First-principles data

compound & symmetry & theory & crystal density [g/cm³] & energy relative to competing phases [meV/atom] & DOS(EF) [per eV per atom] \\
\hline
Tb4Zr2N5 & No. 12 & r2SCAN & 8.82 & 42 & 0.30 \\